Relaxed structures from a DFT study of Zn on Al's site in Ga3AlP4 (P-43m)

They can include metastable forms and reference structures, such as a clean host or a free molecule. Learned potentials proposed many of the starting structures, and made any amorphous part.

A periodic cell (Al5Ga18P24Zn, charge -1), relaxed in r2SCAN with forces of up to 0.18 eV/Å left:
48
Lattice="-5.4595 -5.4595 5.4595 -5.4595 5.4595 5.4595 -5.4595 0 -10.9189" pbc="T T T"
P -6.824 1.361 -6.837
Al -5.459 0.005 -5.471
Ga -8.201 2.737 -5.492
Ga -8.208 -2.739 -5.439
P -9.57 -4.105 -4.108
P -6.821 -1.355 -4.099
P -9.559 1.376 -4.098
Ga -10.9 -2.74 -2.746
Ga -5.46 -2.717 -2.724
Ga -8.195 0.009 -2.736
Ga -2.714 0.03 -2.719
Ga -10.952 2.736 -2.738
P -6.823 -4.091 -1.36
P -9.561 -1.353 -1.363
P -4.082 -1.362 -1.366
P -12.296 1.361 -1.359
P -6.823 1.371 -1.368
P -9.557 4.093 -1.374
Ga -8.19 -2.717 -0.001
Al -10.93 0.005 0.004
Al -5.449 0.005 -0.007
Zn -0.001 0 0.001
Ga -8.19 2.74 -0.001
P -9.558 -4.091 1.358
P -12.298 -1.362 1.363
P -6.82 -1.352 1.359
P -9.558 1.371 1.366
P -4.086 1.363 1.357
P -6.825 4.094 1.374
Ga -10.921 -2.717 2.722
Ga -5.48 -2.738 2.743
Ga -13.666 0.028 2.717
Ga -8.185 0.009 2.734
Ga -2.718 -0.029 2.713
Ga -5.428 2.737 2.737
P -6.808 -4.106 4.106
P -9.559 -1.355 4.096
P -4.098 -1.365 4.096
P -6.822 1.376 4.097
P -4.112 4.109 4.109
Ga -8.172 -2.741 5.434
Al -10.922 0.004 5.47
Al -5.461 -0.001 5.459
Ga -8.18 2.738 5.49
P -6.823 -1.366 6.819
P -9.557 1.361 6.833
P -6.807 4.108 6.808
Ga -8.203 -0.029 8.202

A periodic cell (Al5Ga18P24Zn, charge +1), relaxed in r2SCAN with forces of up to 0.11 eV/Å left:
48
Lattice="-5.4595 -5.4595 5.4595 -5.4595 5.4595 5.4595 -5.4595 0 -10.9189" pbc="T T T"
P -6.887 1.356 -6.818
Ga -8.108 -2.786 -5.561
Al -5.463 -0.013 -5.491
Al -10.909 -0.002 -5.417
Ga -8.117 2.812 -5.371
P -9.327 -4.566 -4.57
P -6.822 -1.403 -4.135
P -4.104 1.338 -4.127
P -9.513 1.389 -4.125
Ga -8.157 -0.001 -2.784
Ga -10.848 2.783 -2.788
Ga -11.087 -2.659 -2.654
Ga -2.786 0.012 -2.72
Ga -5.384 2.677 -2.699
Ga -13.612 0.121 -2.645
P -9.507 -1.415 -1.441
P -4.114 -1.374 -1.353
P -12.113 1.412 -1.42
P -6.82 1.358 -1.378
P -9.516 4.132 -1.411
P -14.816 -0.819 -0.812
Ga -8.184 -2.761 -0.014
Al -10.854 -0.021 -0.03
Al -5.492 -0.008 0
Zn -0.493 -0.004 -0.003
Ga -8.207 2.724 -0.04
P -12.109 -1.414 1.4
P -6.843 -1.372 1.357
P -1.481 -1.412 1.448
P -9.529 1.363 1.355
P -4.109 1.372 1.397
P -6.873 4.131 1.356
Ga -5.719 2.561 2.58
Ga -5.508 -2.731 2.748
Ga -13.539 -0.076 2.664
Ga -8.204 -0.021 2.728
Ga -10.913 2.724 2.714
Ga -2.809 -0.04 2.783
P -6.952 -4.022 4.054
P -4.141 -1.403 4.141
P -9.577 -1.348 4.116
P -12.287 1.363 4.059
P -6.87 1.348 4.168
Ga -8.242 -2.697 5.465
Al -10.939 0.01 5.454
Ga -8.261 2.72 5.519
P -6.892 -1.335 6.845
P -9.603 1.345 6.867

A periodic cell (Al5Ga18P24Zn, charge +3), relaxed in r2SCAN with forces of up to 0.17 eV/Å left:
48
Lattice="-5.4595 -5.4595 5.4595 -5.4595 5.4595 5.4595 -5.4595 0 -10.9189" pbc="T T T"
P -6.9 -1.372 -9.455
P -6.902 1.35 -6.803
Ga -8.134 -2.718 -5.616
Al -5.471 -0.004 -5.454
Al -10.915 0.009 -5.428
Ga -8.12 2.726 -5.322
P -6.865 -1.406 -4.131
P -4.101 1.34 -4.109
P -9.553 1.377 -4.091
Ga -8.169 0.016 -2.771
Ga -10.852 2.794 -2.763
Ga -2.787 0.001 -2.723
Ga -13.606 0.164 -2.732
Ga -5.389 2.678 -2.664
Ga -11.232 -2.444 -2.437
P -9.496 -1.381 -1.385
P -4.121 -1.364 -1.371
P -12.121 1.412 -1.416
P -6.83 1.359 -1.368
P -9.545 4.114 -1.367
P -14.665 -0.822 -0.841
Zn -0.461 -0.054 -0.069
Ga -8.189 -2.766 0.012
Al -10.842 0.012 0.008
Al -5.494 -0.024 -0.016
Ga -8.2 2.721 -0.016
P -14.549 0.679 0.702
P -6.859 -1.36 1.349
P -12.109 -1.427 1.401
P -9.53 1.381 1.384
P -4.109 1.364 1.375
P -6.86 4.136 1.362
Ga -5.774 2.469 2.496
Ga -5.518 -2.712 2.711
Ga -8.218 -0.032 2.737
Ga -10.936 2.721 2.703
Ga -13.554 -0.143 2.75
Ga -2.823 -0.028 2.766
P -12.309 1.361 4.05
P -6.909 -4.022 4.052
P -9.568 -1.355 4.124
P -4.171 -1.388 4.116
P -6.876 1.347 4.161
Ga -8.241 -2.722 5.455
Al -10.933 0.008 5.451
Ga -8.251 2.752 5.469
P -6.901 -1.33 6.829
P -9.6 1.39 6.834

A periodic cell (Al5Ga18P24Zn, atomic moments summing to 0.6 μB), relaxed in r2SCAN:
48
Lattice="-5.4595 -5.4595 5.4595 -5.4595 5.4595 5.4595 -5.4595 0 -10.9189" pbc="T T T"
Ga -8.173 -0.021 -8.204
P -6.816 1.365 -6.832
Ga -8.192 -2.731 -5.463
Al -5.45 0.006 -5.466
Ga -8.198 2.723 -5.488
P -9.565 -4.068 -4.113
P -6.816 -1.356 -4.101
P -9.552 1.37 -4.099
Ga -10.921 -2.73 -2.745
Ga -8.187 -0.001 -2.737
Ga -2.705 -0.004 -2.713
Ga -10.938 2.73 -2.748
P -6.835 -4.088 -1.382
P -9.556 -1.354 -1.367
P -4.09 -1.362 -1.362
P -12.29 1.368 -1.373
P -6.817 1.369 -1.37
P -9.557 4.095 -1.373
Ga -8.187 -2.723 -0.007
Al -10.929 0.008 -0.009
Al -5.449 0.007 -0.001
Ga -8.187 2.729 -0.007
P -12.286 -1.365 1.349
P -9.54 -4.087 1.368
P -6.819 -1.357 1.358
P -1.361 -1.355 1.353
P -9.556 1.369 1.357
P -4.083 1.366 1.361
P -6.817 4.096 1.36
Ga -10.92 -2.726 2.72
Ga -5.454 -2.733 2.733
Ga -13.67 -0.007 2.698
Ga -8.187 0 2.725
Ga -10.912 2.734 2.727
Ga -5.438 2.728 2.732
P -6.811 -4.066 4.101
P -9.558 -1.355 4.088
P -4.09 -1.354 4.091
P -6.822 1.372 4.089
Zn -5.455 5.42 5.446
Ga -8.182 -2.729 5.451
Al -10.924 0.005 5.453
Al -5.456 0 5.453
Ga -8.177 2.727 5.476
P -6.823 -1.351 6.816
P -9.557 1.364 6.819
Ga -8.198 -0.018 8.191
P -9.55 -1.357 9.55

A periodic cell (Al5Ga18P24Zn, charge +2, atomic moments summing to 0.5 μB), relaxed in r2SCAN with forces of up to 0.41 eV/Å left:
48
Lattice="-5.4595 -5.4595 5.4595 -5.4595 5.4595 5.4595 -5.4595 0 -10.9189" pbc="T T T"
P -6.911 -1.388 -9.465
P -6.88 1.344 -6.809
Ga -8.122 -2.742 -5.617
Al -5.464 -0.015 -5.463
Al -10.904 0.013 -5.421
Ga -8.102 2.754 -5.342
P -6.854 -1.411 -4.127
P -4.105 1.338 -4.109
P -9.528 1.388 -4.103
Ga -8.166 0.012 -2.772
Ga -10.849 2.788 -2.775
Ga -2.782 0.009 -2.722
Ga -13.611 0.15 -2.703
Ga -5.383 2.673 -2.672
Ga -11.224 -2.444 -2.444
P -6.854 -4.093 -1.412
P -9.503 -1.368 -1.378
P -4.12 -1.365 -1.364
P -12.122 1.408 -1.424
P -6.822 1.355 -1.367
P -9.538 4.112 -1.38
P -14.75 -0.902 -0.898
Zn -0.468 -0.061 -0.076
Ga -8.192 -2.766 0.004
Al -10.858 0.016 0.013
Al -5.49 -0.014 -0.004
Ga -8.2 2.715 -0.023
P -14.616 0.7 0.707
P -12.106 -1.43 1.407
P -6.853 -1.362 1.353
P -9.531 1.378 1.377
P -4.106 1.371 1.386
P -6.865 4.134 1.359
Ga -5.739 2.524 2.552
Ga -5.515 -2.716 2.721
Ga -13.549 -0.141 2.715
Ga -8.208 -0.021 2.733
Ga -10.926 2.724 2.715
Ga -2.808 -0.025 2.766
P -6.925 -4.012 4.055
P -4.158 -1.386 4.118
P -9.57 -1.348 4.122
P -6.876 1.352 4.175
Al -10.944 0.014 5.444
Ga -8.24 -2.709 5.462
Ga -8.258 2.746 5.5
P -6.894 -1.322 6.831
P -9.608 1.371 6.845

A periodic cell (Al11Ga36P48Zn, charge -1), relaxed in r2SCAN:
96
Lattice="5.4595 10.9189 5.4595 5.4595 5.4595 -10.9189 -5.4595 10.9189 -5.4595" pbc="T T T"
P 1.364 15.012 -12.295
Ga 2.724 13.647 -10.926
Al -0.001 16.369 -10.929
Ga 2.73 19.107 -10.92
P 4.093 9.545 -9.555
P 1.362 12.279 -9.56
P -1.365 15.012 -9.556
P 4.095 15.008 -9.558
P 1.36 17.738 -9.559
P 4.095 20.473 -9.555
Ga 5.483 8.171 -8.202
Ga 2.732 10.912 -8.194
Ga -0.007 13.636 -8.189
Ga 5.466 13.649 -8.184
Ga 2.731 16.375 -8.192
Ga 5.462 19.106 -8.188
Ga 2.73 21.838 -8.187
Ga 5.433 24.573 -8.2
P 4.097 6.818 -6.83
P 1.363 9.552 -6.825
P 6.823 9.558 -6.824
P -1.37 12.278 -6.822
P 4.097 12.278 -6.824
P 1.362 15.009 -6.831
P 6.834 15.011 -6.825
P 4.099 17.735 -6.823
P 1.363 20.47 -6.826
P 6.824 20.476 -6.827
P 4.096 23.194 -6.814
Ga 2.73 8.177 -5.466
Al -0.01 10.909 -5.461
Al 5.459 10.91 -5.457
Ga 2.73 13.644 -5.462
Al 0.003 16.37 -5.46
Al 5.471 16.369 -5.459
Ga 2.735 19.104 -5.459
Ga 8.203 19.089 -5.484
Al 5.46 21.826 -5.463
Ga 2.724 24.556 -5.454
Ga -2.744 13.631 -5.436
Ga 8.201 13.653 -5.433
P 1.359 6.82 -4.098
P 4.088 9.55 -4.097
P -1.376 9.553 -4.096
P -4.106 12.273 -4.106
P 1.36 12.279 -4.101
P 6.812 12.275 -4.094
P -1.364 15.017 -4.096
P 4.093 15.011 -4.097
P 9.557 15.015 -4.099
P 1.366 17.735 -4.108
P 6.83 17.738 -4.098
P 4.103 20.469 -4.099
Ga 2.724 5.452 -2.728
Ga -0.008 8.188 -2.736
Ga 5.457 8.184 -2.73
Ga -2.744 10.943 -2.743
Ga 2.727 10.915 -2.728
Ga -0.001 13.647 -2.73
Ga 5.46 13.645 -2.724
Ga 8.201 16.35 -2.742
Ga -2.723 16.383 -2.723
Ga 2.732 16.378 -2.73
Ga 0.027 19.113 -2.719
Ga 5.464 19.097 -2.735
Ga 2.719 21.808 -2.718
P 1.364 4.086 -1.367
P -1.363 6.819 -1.363
P 4.095 6.818 -1.363
P 1.361 9.549 -1.365
P -1.359 12.281 -1.359
P 4.096 12.276 -1.361
P 1.364 15.013 -1.365
P 6.821 15.01 -1.358
P -1.36 17.749 -1.361
P 4.105 17.734 -1.364
P 1.361 20.474 -1.362
Al -0.001 5.444 -0.001
Ga 2.734 8.189 0.007
Al 0 10.917 0
Al 5.46 10.91 0.011
Ga 2.731 13.646 0.002
Al 0.001 16.381 0.001
Al 5.456 16.366 0
Ga 2.719 19.113 -0.027
Zn 0.001 21.823 0.001
P 1.36 6.82 1.359
P 4.094 9.551 1.374
P 1.358 12.281 1.358
P 6.822 12.277 1.371
P 4.092 15.016 1.364
P 1.361 17.75 1.36
Ga 2.745 10.944 2.745
Ga 5.436 13.629 2.743
Ga 2.723 16.381 2.723
P 4.107 12.272 4.106

A periodic cell (Al5Ga18P24Zn, net moment 1 μB), relaxed in HSE06 with forces of up to 0.10 eV/Å left:
48
Lattice="-5.4595 -5.4595 5.4595 -5.4595 5.4595 5.4595 -5.4595 0 -10.9189" pbc="T T T"
Ga -8.172 -0.027 -8.202
P -6.807 1.353 -6.836
Ga -8.184 -2.718 -5.472
Al -5.443 -0.001 -5.469
Ga -8.191 2.717 -5.497
P -9.552 -4.048 -4.108
P -6.815 -1.349 -4.101
P -9.554 1.377 -4.102
Ga -10.924 -2.722 -2.741
Ga -5.453 -2.722 -2.736
Ga -8.189 0.007 -2.739
Ga -2.706 -0.003 -2.712
Ga -10.948 2.719 -2.74
P -6.833 -4.087 -1.38
P -15.007 -1.361 -1.366
P -4.081 -1.373 -1.363
P -9.553 -1.35 -1.364
P -12.296 1.35 -1.366
P -6.817 1.369 -1.367
P -9.559 4.088 -1.381
Ga -8.187 -2.721 -0.006
Al -10.93 0.002 -0.001
Al -5.442 0.004 -0.014
Ga -8.188 2.734 -0.006
P -12.291 -1.372 1.35
P -6.818 -1.346 1.349
P -9.543 -4.088 1.366
P -9.556 1.368 1.355
P -4.077 1.354 1.354
P -6.817 4.088 1.373
Ga -10.92 -2.724 2.722
Ga -5.453 -2.719 2.724
Ga -13.668 -0.01 2.701
Ga -8.185 0.006 2.725
Ga -5.425 2.722 2.729
P -6.814 -4.048 4.097
P -9.564 -1.347 4.088
P -4.098 -1.348 4.094
P -6.82 1.378 4.088
Ga -8.19 -2.72 5.452
Al -10.934 -0.001 5.459
Al -5.458 0.009 5.453
Ga -8.181 2.718 5.485
Zn -5.459 5.417 5.451
P -6.819 -1.351 6.81
P -9.569 1.354 6.823
P -6.823 4.093 6.818
Ga -8.201 -0.026 8.187

A periodic cell (Al5Ga18P24Zn, charge -1), relaxed in HSE06:
48
Lattice="-5.4595 -5.4595 5.4595 -5.4595 5.4595 5.4595 -5.4595 0 -10.9189" pbc="T T T"
P -6.82 1.361 -6.833
Al -5.459 0.006 -5.469
Ga -8.199 2.735 -5.489
Ga -8.203 -2.737 -5.44
P -9.558 -4.093 -4.096
P -6.819 -1.354 -4.097
P -9.558 1.371 -4.097
Ga -10.901 -2.736 -2.743
Ga -5.458 -2.718 -2.725
Ga -8.193 0.008 -2.734
Ga -2.719 0.024 -2.723
Ga -10.948 2.735 -2.737
P -6.821 -4.09 -1.359
P -9.56 -1.35 -1.359
P -4.088 -1.36 -1.362
P -12.291 1.361 -1.359
P -6.822 1.371 -1.366
P -9.557 4.097 -1.371
Ga -8.19 -2.718 -0.002
Al -10.93 0.006 0.004
Al -5.453 0.006 -0.004
Zn -0.002 0 -0.001
Ga -8.191 2.74 -0.002
P -9.558 -4.09 1.357
P -12.293 -1.362 1.361
P -6.821 -1.352 1.358
P -9.559 1.37 1.364
P -4.087 1.36 1.356
P -6.823 4.096 1.366
Ga -10.922 -2.719 2.722
Ga -5.479 -2.736 2.74
Ga -13.661 0.026 2.719
Ga -8.188 0.008 2.732
Ga -2.721 -0.027 2.719
Ga -5.432 2.735 2.733
P -6.823 -4.094 4.093
P -9.562 -1.354 4.096
P -4.101 -1.365 4.101
P -6.822 1.371 4.094
P -4.1 4.095 4.095
Ga -8.177 -2.737 5.437
Al -10.921 0.006 5.468
Al -5.461 0.001 5.459
Ga -8.181 2.734 5.485
P -6.819 -1.365 6.817
P -9.559 1.361 6.831
P -6.822 4.095 6.821
Ga -8.199 -0.026 8.198

A periodic cell (Al5Ga18P24Zn, charge +1), relaxed in HSE06 with forces of up to 0.20 eV/Å left:
48
Lattice="-5.4595 -5.4595 5.4595 -5.4595 5.4595 5.4595 -5.4595 0 -10.9189" pbc="T T T"
P -9.607 -1.414 -6.768
P -6.893 1.346 -6.821
Ga -8.105 -2.792 -5.563
Al -5.468 -0.014 -5.49
Al -10.903 0.002 -5.421
Ga -8.111 2.813 -5.371
P -9.317 -4.572 -4.572
P -6.831 -1.4 -4.14
P -4.106 1.335 -4.134
P -9.511 1.392 -4.128
Ga -8.161 -0.001 -2.785
Ga -10.834 2.793 -2.783
Ga -2.791 0.016 -2.719
Ga -5.381 2.662 -2.689
Ga -11.102 -2.643 -2.638
Ga -13.605 0.119 -2.638
P -9.505 -1.416 -1.436
P -4.121 -1.373 -1.359
P -6.827 1.348 -1.367
P -12.1 1.415 -1.423
P -9.509 4.147 -1.403
P -14.801 -0.808 -0.797
Ga -8.179 -2.764 -0.014
Al -10.859 -0.028 -0.031
Al -5.481 -0.006 0.002
Zn -0.495 -0.002 -0.002
Ga -8.209 2.73 -0.037
P -9.536 1.358 1.345
P -12.1 -1.423 1.409
P -6.842 -1.364 1.351
P -4.1 1.377 1.394
P -6.87 4.134 1.361
P -1.482 -1.421 1.455
Ga -5.733 2.538 2.569
Ga -5.501 -2.729 2.734
Ga -13.531 -0.074 2.663
Ga -8.207 -0.016 2.724
Ga -10.914 2.728 2.703
Ga -2.821 -0.053 2.784
P -6.95 -4.01 4.043
P -9.583 -1.338 4.111
P -12.282 1.366 4.054
P -6.88 1.348 4.181
Ga -8.243 -2.688 5.454
Al -10.945 0.011 5.452
Ga -8.277 2.726 5.525
P -6.889 -1.328 6.837
P -9.601 1.326 6.868

A periodic cell (Al5Ga18P24Zn, charge +3), relaxed in HSE06 with forces of up to 0.21 eV/Å left:
48
Lattice="-5.4595 -5.4595 5.4595 -5.4595 5.4595 5.4595 -5.4595 0 -10.9189" pbc="T T T"
P -6.912 -1.395 -9.464
P -6.91 1.334 -6.802
Ga -8.118 -2.669 -5.629
Al -10.926 0.009 -5.433
Al -5.475 -0.001 -5.445
Ga -8.123 2.68 -5.291
P -6.86 -1.395 -4.122
P -4.112 1.337 -4.107
P -9.568 1.356 -4.08
Ga -8.174 0.009 -2.755
Ga -10.857 2.795 -2.767
Ga -2.794 -0.001 -2.719
Ga -5.378 2.676 -2.662
Ga -11.235 -2.441 -2.431
P -6.838 -4.088 -1.395
P -9.501 -1.376 -1.369
P -4.136 -1.366 -1.377
P -12.128 1.411 -1.415
P -6.838 1.365 -1.371
P -9.56 4.111 -1.353
P -14.581 -0.783 -0.803
Zn -0.453 -0.051 -0.05
Ga -8.195 -2.777 0.02
Al -10.856 0.009 0.006
Al -5.51 -0.026 -0.026
Ga -8.206 2.719 -0.016
P -14.406 0.666 0.686
P -6.87 -1.357 1.346
P -4.109 1.343 1.348
P -6.866 4.144 1.347
P -12.116 -1.424 1.405
P -9.543 1.374 1.375
Ga -5.779 2.46 2.473
Ga -5.532 -2.711 2.708
Ga -8.22 -0.022 2.733
Ga -10.928 2.725 2.705
Ga -13.533 -0.159 2.812
Ga -2.83 -0.034 2.753
P -6.913 -4.032 4.038
P -9.564 -1.352 4.125
P -4.181 -1.382 4.104
P -6.883 1.349 4.165
Ga -8.242 -2.723 5.446
Al -10.933 0.004 5.443
Ga -8.264 2.762 5.474
P -6.906 -1.327 6.823
P -9.624 1.401 6.818
Ga -8.153 0.2 8.138

A periodic cell (Al5Ga18P24Zn, charge +2, net moment 1 μB), relaxed in HSE06 with forces of up to 0.13 eV/Å left:
48
Lattice="-5.4595 -5.4595 5.4595 -5.4595 5.4595 5.4595 -5.4595 0 -10.9189" pbc="T T T"
P -6.887 1.336 -6.812
Ga -8.119 -2.729 -5.613
Al -5.472 -0.011 -5.46
Al -10.906 0.015 -5.425
Ga -8.102 2.745 -5.337
P -6.857 -1.404 -4.129
P -4.111 1.33 -4.112
P -9.533 1.38 -4.106
Ga -8.169 0.01 -2.77
Ga -10.847 2.792 -2.779
Ga -5.468 -2.723 -2.742
Ga -2.785 0.007 -2.714
Ga -13.607 0.159 -2.715
Ga -5.373 2.67 -2.666
Ga -11.208 -2.459 -2.459
P -6.849 -4.09 -1.407
P -9.499 -1.365 -1.37
P -4.127 -1.363 -1.358
P -12.116 1.411 -1.421
P -6.829 1.357 -1.366
P -9.543 4.126 -1.377
P -14.701 -0.838 -0.836
Zn -0.48 -0.1 -0.1
Ga -8.193 -2.775 0.012
Al -10.861 0.014 0.013
Al -5.497 -0.013 -0.004
Ga -8.206 2.73 -0.028
P -14.56 0.704 0.706
P -12.102 -1.429 1.411
P -6.857 -1.363 1.355
P -9.538 1.387 1.376
P -4.104 1.364 1.377
P -6.865 4.139 1.355
P -1.469 -1.412 1.451
Ga -5.751 2.506 2.525
Ga -5.514 -2.72 2.721
Ga -13.54 -0.132 2.73
Ga -8.215 -0.017 2.732
Ga -2.815 -0.037 2.762
P -6.929 -4.016 4.047
P -4.164 -1.386 4.122
P -9.57 -1.342 4.126
P -6.876 1.349 4.17
Al -10.948 0.014 5.441
Ga -8.238 -2.707 5.457
Ga -8.271 2.737 5.501
P -6.892 -1.319 6.825
P -9.619 1.359 6.841

A periodic cell (Al5Ga18P24Zn, net moment 1 μB), relaxed in DD-RSH-CAM with forces of up to 0.11 eV/Å left:
48
Lattice="-5.4595 -5.4595 5.4595 -5.4595 5.4595 5.4595 -5.4595 0 -10.9189" pbc="T T T"
Ga -8.175 -0.028 -8.199
P -6.802 1.349 -6.835
Ga -8.181 -2.715 -5.47
Al -5.441 -0.002 -5.471
Ga -8.189 2.714 -5.498
P -9.543 -4.043 -4.098
P -6.809 -1.343 -4.102
P -9.556 1.375 -4.104
Ga -10.921 -2.718 -2.737
Ga -5.453 -2.723 -2.735
Ga -8.189 0.007 -2.738
Ga -2.712 -0.002 -2.717
Ga -10.949 2.715 -2.736
P -6.827 -4.089 -1.373
P -15.001 -1.367 -1.373
P -4.083 -1.371 -1.362
P -9.555 -1.343 -1.358
P -12.295 1.346 -1.36
P -6.814 1.367 -1.365
P -9.56 4.089 -1.379
Ga -8.187 -2.72 -0.006
Al -10.932 0.002 0.002
Al -5.44 0.004 -0.016
Ga -8.188 2.732 -0.006
P -12.29 -1.37 1.348
P -6.816 -1.339 1.343
P -4.079 1.349 1.348
P -9.549 -4.089 1.359
P -9.559 1.366 1.353
P -6.816 4.09 1.371
Ga -10.921 -2.725 2.722
Ga -5.455 -2.715 2.721
Ga -13.662 -0.008 2.707
Ga -8.186 0.005 2.725
Ga -5.424 2.718 2.726
P -6.823 -4.043 4.087
P -9.57 -1.341 4.089
P -4.103 -1.347 4.098
P -6.818 1.375 4.09
Ga -8.193 -2.717 5.449
Al -10.935 -0.002 5.461
Al -5.458 0.01 5.453
Ga -8.184 2.715 5.486
Zn -5.458 5.423 5.452
P -6.814 -1.349 6.805
P -9.574 1.35 6.822
P -6.829 4.087 6.825
Ga -8.197 -0.027 8.184

A periodic cell (Al5Ga18P24Zn, charge -1), relaxed in DD-RSH-CAM:
48
Lattice="-5.4595 -5.4595 5.4595 -5.4595 5.4595 5.4595 -5.4595 0 -10.9189" pbc="T T T"
P -6.815 1.356 -6.832
Al -5.457 0.005 -5.471
Ga -8.195 2.73 -5.489
Ga -8.199 -2.733 -5.439
P -9.55 -4.086 -4.088
P -6.813 -1.348 -4.098
P -9.56 1.369 -4.099
Ga -10.9 -2.731 -2.738
Ga -5.458 -2.719 -2.725
Ga -8.193 0.008 -2.734
Ga -2.723 0.024 -2.728
Ga -10.948 2.731 -2.733
P -6.816 -4.092 -1.353
P -4.09 -1.359 -1.361
P -9.562 -1.345 -1.353
P -12.29 1.356 -1.353
P -6.82 1.368 -1.364
P -9.558 4.098 -1.369
Ga -8.19 -2.717 -0.002
Al -10.931 0.006 0.007
Al -5.452 0.006 -0.008
Zn -0.002 0.002 -0.001
Ga -8.191 2.738 -0.002
P -9.564 -4.091 1.351
P -12.291 -1.361 1.36
P -6.819 -1.346 1.352
P -9.561 1.367 1.362
P -4.089 1.355 1.351
P -6.822 4.096 1.365
Ga -10.922 -2.719 2.722
Ga -5.48 -2.731 2.736
Ga -13.657 0.026 2.723
Ga -8.188 0.008 2.731
Ga -2.725 -0.027 2.722
Ga -5.432 2.73 2.729
P -6.831 -4.086 4.085
P -4.106 -1.362 4.105
P -9.567 -1.348 4.097
P -6.82 1.368 4.096
P -4.093 4.088 4.089
Ga -8.181 -2.732 5.436
Al -10.922 0.005 5.471
Al -5.461 0.003 5.459
Ga -8.185 2.73 5.485
P -6.815 -1.362 6.813
P -9.563 1.357 6.83
P -6.829 4.087 6.828
Ga -8.196 -0.027 8.195

A periodic cell (Al5Ga18P24Zn, charge +1), relaxed in DD-RSH-CAM with forces of up to 0.11 eV/Å left:
48
Lattice="-5.4595 -5.4595 5.4595 -5.4595 5.4595 5.4595 -5.4595 0 -10.9189" pbc="T T T"
P -9.614 -1.416 -6.759
P -6.886 1.342 -6.827
Ga -8.103 -2.794 -5.562
Al -5.469 -0.014 -5.492
Al -10.902 0.002 -5.417
Ga -8.108 2.811 -5.378
P -9.32 -4.577 -4.577
P -6.828 -1.397 -4.142
P -4.112 1.333 -4.142
P -9.511 1.39 -4.133
Ga -8.161 -0.001 -2.785
Ga -10.83 2.79 -2.78
Ga -11.085 -2.66 -2.655
Ga -2.797 0.017 -2.724
Ga -5.381 2.661 -2.687
Ga -13.602 0.112 -2.638
P -9.507 -1.417 -1.439
P -4.123 -1.371 -1.356
P -6.826 1.346 -1.363
P -12.094 1.406 -1.418
P -9.509 4.153 -1.4
P -14.808 -0.808 -0.795
Ga -8.18 -2.762 -0.014
Al -10.854 -0.032 -0.032
Al -5.477 -0.002 0.001
Zn -0.516 0 0
Ga -8.207 2.733 -0.034
P -6.84 -1.356 1.344
P -9.537 1.355 1.343
P -12.095 -1.422 1.404
P -4.1 1.377 1.394
P -6.864 4.137 1.365
P -1.495 -1.435 1.47
Ga -5.716 2.552 2.585
Ga -5.501 -2.724 2.727
Ga -13.529 -0.071 2.662
Ga -8.201 -0.011 2.727
Ga -10.913 2.728 2.702
Ga -2.829 -0.055 2.791
P -6.963 -3.996 4.029
P -9.588 -1.329 4.11
P -12.279 1.367 4.058
P -6.872 1.351 4.189
Ga -8.249 -2.681 5.454
Al -10.947 0.011 5.452
Ga -8.284 2.72 5.528
P -6.881 -1.331 6.835
P -9.606 1.316 6.869

A periodic cell (Al5Ga18P24Zn, charge +3), relaxed in DD-RSH-CAM with forces of up to 0.18 eV/Å left:
48
Lattice="-5.4595 -5.4595 5.4595 -5.4595 5.4595 5.4595 -5.4595 0 -10.9189" pbc="T T T"
P -6.925 -1.408 -9.439
P -6.902 1.327 -6.805
Ga -8.127 -2.683 -5.627
Al -5.478 -0.005 -5.45
Al -10.924 0.01 -5.426
Ga -8.12 2.684 -5.304
P -6.86 -1.397 -4.129
P -4.12 1.337 -4.118
P -9.564 1.355 -4.084
Ga -8.167 0.012 -2.757
Ga -10.849 2.79 -2.757
Ga -2.801 0.004 -2.724
Ga -5.375 2.684 -2.66
Ga -11.221 -2.459 -2.447
P -6.84 -4.089 -1.396
P -9.497 -1.377 -1.375
P -4.138 -1.359 -1.369
P -12.121 1.398 -1.407
P -6.83 1.369 -1.369
P -9.556 4.115 -1.347
P -14.608 -0.811 -0.831
Zn -0.479 -0.063 -0.061
Ga -8.192 -2.772 0.02
Al -10.849 0.003 0.006
Al -5.506 -0.016 -0.022
Ga -8.198 2.722 -0.008
P -14.43 0.651 0.675
P -6.862 -1.348 1.342
P -12.111 -1.422 1.397
P -4.109 1.35 1.355
P -9.543 1.374 1.375
P -6.858 4.154 1.353
Ga -5.759 2.486 2.499
Ga -5.528 -2.707 2.704
Ga -8.212 -0.017 2.737
Ga -10.929 2.727 2.705
Ga -13.54 -0.154 2.8
Ga -2.837 -0.035 2.763
P -6.929 -4.014 4.026
P -4.189 -1.38 4.116
P -9.567 -1.338 4.131
P -6.872 1.352 4.173
Ga -8.246 -2.717 5.448
Al -10.938 0.01 5.443
Ga -8.264 2.757 5.476
P -6.898 -1.329 6.818
P -9.625 1.392 6.817
Ga -8.149 0.188 8.143
